| Crystal | Symmetry | System | Theory | Mean density of states in a window of roughly ±0.2 eV centred on EF [states/eV per atom] |
|---|---|---|---|---|
| rock-salt ZrC | Fm-3m | (110) surface, 10.0 Å film | DFT (PBE) | 0.325 |
| ReCoB | - | slab cut parallel to the (100) plane, thickness of about 8 Å, with substitution of the outermost Co by Pd | DFT (PBEsol) | 0.661 |